We ran harmonic transition-state theory on RPBE//rev-vdW-DF2 on the reaction Rh(CH2CHCHCH2)(Cp)* → Rh(cyclo[CCHCHCHCH])(CH2CHCHCH2)* + H* on Rh(211) precovered with 7.9 NH per nm² (1.78 nm² of surface per periodic cell) (remark: may be too fast, as any rise to the separated fragments isn't counted; the reactant is unbound in this method, so this means little) and found that its decadic logarithm of the forward rate coefficient in s⁻¹ at 200 °C is -13.4, its decadic logarithm of the forward rate coefficient in s⁻¹ at 300 °C is -9.1 and its decadic logarithm of the forward rate coefficient in s⁻¹ at 400 °C is -6.0.

We ran r²SCAN+rVV10//rev-vdW-DF2 on the reaction AlI3* → AlI2* + I* on Al-terminated γ-TiAl(110) precovered with 4.4 N(CH3)2 per nm² (1.37 nm² of surface per periodic cell) (remark: the same calculation in rev-vdW-DF2 missed its lab check on clean surfaces' barriers; the saddle has no imaginary mode on a rigid slab; the layer rearranges into a higher form than its reference, and a lower one may exist; any barrier to entering the layer is left out; the slab's lower magnetic state isn't used) and found that its saddle-point energy with respect to the gaseous reactant is 0.12 eV.

When a surface Al atom (bonded to 8 Al, and to C of the adsorbate; 0.1 Å below the adsorbate-free surface's top heavy atom; one of 3 alike) beside reacted hexafluorobutadiene (split into 2 × F (on Al) and C4F4 (on Al)) on bare (111)-oriented aluminum surface (θ = 0.91 nm⁻²) is calculated with r²SCAN on r²SCAN+rVV10 geometries (remark: other products may be lower), the ground-state QTAIM charge of Al is 0.62 e, the QTAIM charge of Al in the presence of the core hole, including the hole's charge is -0.78 e and the CLS_max − CLS_min for Al 2p3/2 over like atoms (initial state) is 0.09 eV.

When a free-standing HfO2 slab (parent phase: polar orthorhombic Pca21, orientation: (101), cation layers: 4) (polarization along c, 1 F⁻ adsorbed on the positive surface and 1 O replaced by F on the negative surface per 36 Å² cell) is calculated with HSE06 on r²SCAN+rVV10 geometries (remark: not checked against measurements; the bare film is only metastable), the reaction energy per pair of surface charges added to the bare film, consuming HF and releasing H2O (negative = favorable) is -3.624 eV and the ionisation energy change ΔIE from the bare film (bulk band-edge reference, two-face average) is 1.19 eV.

When an O atom (neighbours Zn at 1.83 Å (which has 3 O), Zn at 1.90 Å (4 O), Zn at 1.98 Å (4 O); 2.98 Å from the defect) at an O vacancy (charge +2; the missing O was bonded to 4 Zn; nearest metals Zn at 1.9 Å, Zn at 2.1 Å, Zn at 2.4 Å, Zn at 3.0 Å and Zn at 3.3 Å) in amorphous gallium zinc oxide with an atomic Ga:Zn ratio of 1:2 (1 eV line broadening, absolute energy scale set by the measured peak of ZnO) is calculated with r²SCAN with half a core hole (remark: not checked against measurements; a learned potential made the glass), the O K-edge absorption intensity at the top of peak 1 of 4 (as a cross section) is 0.99 Mb, the O K-edge XANES peak height (absolute cross section, 2nd of 4 peaks) is 0.91 Mb, the absolute height of the 3rd of 4 oxygen K-edge absorption peaks is 0.76 Mb and the maximum cross-section of the 4th of 4 peaks in the O K-edge absorption spectrum is 0.56 Mb.

When Sn(La) in A-La2O3 (spin-polarized, total moment 1 μB at charge state 0 and 0 μB at charge state -1) is calculated with r²SCAN + one-dimensional multiphonon theory with HSE06 coupling (remark: one charge is never the lowest (negative U); the host also self-traps holes; from an extrapolated curve; other routes probably dominate; such values missed their lab check badly, and real capture can be far faster), the hole trapping cross-section at room temperature, direct multiphonon mechanism, trap charge -1 before capture is 7.9e-16 cm².

When AlAs [F-43m] (in shear on (111) along [-1-12], other stresses relaxed) is calculated with DFT (r2SCAN) (remark: not checked against measurements; in r2SCAN an instability sets in before the peak), the shear strain (engineering) at peak stress is 31.5 %.

When N on O's site in monoclinic ZrO2 [P21/c] (on the O site with 3 Zr neighbours at a mean 2.09 Å, net spin 1 μB at charge +2 and 0 μB at charge +1, in a metastable form at charge +1) is calculated with hybrid DFT (HSE06) (remark: it has rearranged away from the named sites; one charge is never the lowest (negative U); such barriers missed their lab check, and real ones can be far lower), the E_b,n (classical, CC diagram, q = +2 before capture) is 1.77 eV and the Marcus barrier for electron capture in charge state +2 is 0.42 eV.

When CH3OH* dissociation to CH2OH* + H* on I/Mo(110) with 6.2 I atoms/nm² (1.12 nm² of surface per periodic cell) is calculated with harmonic transition-state theory on rev-vdW-DF2 (remark: this method missed its lab check on clean surfaces' barriers), the decadic logarithm of the forward rate coefficient in s⁻¹ at 200 °C is 2.2, the decadic logarithm of the forward rate coefficient in s⁻¹ at 300 °C is 3.9, the decadic logarithm of the forward rate coefficient in s⁻¹ at 400 °C is 5.1, the common logarithm of the rate constant of the back reaction in s⁻¹ per site, at 300 °C and unit coverages is 4.6 and the decadic logarithm of the reactive sticking coefficient at 300 °C in the absence of blocking by the layer is -8.8.

We ran PBE0-D3(BJ)//ωB97X-D3(BJ) on the gas-phase oxidative addition Pt(CH3)2(cod) + CH3CH2I → Pt(C2H5)(CH3)2(cod)I (cod: 1,5-cyclooctadiene) (remark: the same calculation in ωB97M-V missed its lab check on activation energies; backside and radical paths weren't searched) and found that its enthalpic barrier at 298 K from infinitely separated reactants along the singlet reaction path is 149.3 kJ mol⁻¹.

When Ti(i) in Dy2O3 [Ia-3] is calculated with r²SCAN with HSE06 band edges (remark: a lower state may be missing; an unsure finite-size correction), the ZPL energy for electron capture by the +4 charge state is 2.87 eV, the Franck-Condon shift d_FC for capture of an electron by a center of charge +4 is 1.23 eV and the photoluminescence linewidth at room temperature for recombination of a conduction-band electron with the defect in charge state +4 is 0.74 eV.

When the Ga(Mg)–Ga(Mg) complex in MgO [Fm-3m] (charge 0, atom: Ga with 6 O at 2.23 to 2.39 Å, part of the defect) is calculated with HSE06 ΔSCF on r²SCAN geometries (remark: such values missed their lab check, which had only other elements), the ΔE_B(Ga 2p) relative to Ga_Mg (q = +1) is -2.39 eV.